[r2SCAN+rVV10] clean TiN(100) surface, tetrakis(dimethylamido)molybdenum adsorbed on a full inhibitor layer of aniline (bound by aniline → C6H6N* + ½ H2; 4.5 per nm²), less one molecule per cell,, 1.78 nm² periodic slab model: nearest-neighbour distance from the molecule's N to inhibitor H = 2.42 Å, precursor Mo height above the top non-hydrogen atom of the undisturbed layer = 1.2 Å, adsorbate net charge from Bader analysis = 0.40 e
[r2SCAN+rVV10] a-SiO2 (4.1 OH/nm²), Hf(NO3)4 adsorbed on a full inhibitor layer of (dimethylamino)trimethylsilane (bound by SiMe3(NMe2) + H* → SiC3H9* + C2H7N; 2.8 per nm²), 1.45 nm² periodic slab model (remark: one patch of a glass that a learned potential made; the slab has a lower form): nearest-neighbour distance from the molecule's N to inhibitor H = 2.60 Å, precursor Hf height above the top non-hydrogen atom of the undisturbed layer = 1.3 Å, adsorbate net charge from Bader analysis = -0.05 e
[r2SCAN+rVV10] bare Ru(0001) surface, tetrakis(dimethylamido)hafnium adsorbed on a full inhibitor layer of trimethoxy(propyl)silane (bound by Si(nPr)(OMe)3 → SiC6H15O3* + ½ H2; 1.9 per nm²), 1.57 nm² periodic slab model: nearest-neighbour distance from the molecule's N to inhibitor H = 2.61 Å, precursor Hf height above the top non-hydrogen atom of the undisturbed layer = 2.2 Å, adsorbate net charge from Bader analysis = 0.01 e